DFT results

freestanding ZrO2 membrane with (111) faces and 6 cation layers, derived from the polar oIII polymorph (Pca2_1), polar axis c, with 1 × (OH⁻ added on the positive face and H⁺ added on the negative face), doped with 1 Al for Zr and 1 interstitial H per 46 Å² cell, dopants in the outermost cation layer at the polarization's negative face
functional: r2SCAN on r2SCAN+rVV10 geometries
remark: not checked against measurements; includes a lasting rearrangement of the host
solution energy (taking up corundum and H2O and giving off monoclinic ZrO2): -0.156 eV per Al